Calculated properties

Crystal	Case	Theory	Remark	Result
two-step (AB) thermal ALD of W on single-crystal W(110), A = WOF4, B = SiH4	doses: 10 Pa for 2 s then 100 Pa for 10 s, with 5 s purges	a mean-field microkinetic model on r2SCAN+rVV10//rev-vdW-DF2 (worse than guessing on published processes)	this model missed its lab check; some by-products' volatility is assumed; saturation is unsure, as dense layers rebuild the surface; self-limited growth	net W atom uptake per ALD cycle at 300 °C 9.5 atoms/nm²; net W atom uptake per ALD cycle at 400 °C 9.1 atoms/nm²
thermal ALD of WSi2 on Si-terminated tetragonal WSi2(112) using W(CH3)6 and then SiH3N(CH3)2	doses: 10 Pa for 2 s then 100 Pa for 10 s, with 5 s purges	a mean-field microkinetic model on rev-vdW-DF2 (worse than guessing on published processes)	this model missed its lab check; growth from the precursor alone may be false; the model has no sink for the precursor's carbon, so any that stays limits growth; saturation is unsure, as dense layers rebuild the surface; self-limited growth, with solid C favoured	net W atom uptake per ALD cycle at 400 °C 0.72 atoms/nm²